First-principles data

Taᵢ in YAl₃N₄ in Cm, #8 (ordered alloy) was studied in HSE06 (remark: the guest may have taken a host atom's site; this charge state isn't settled), where its distance from the Ta atom to its nearest neighbour, N (charge +5) equals 1.88 Å, its distance from the Ta atom to its nearest neighbour, N (charge +4) equals 1.92 Å and its distance from the Ta atom to its nearest neighbour, N (charge +3) equals 1.93 Å.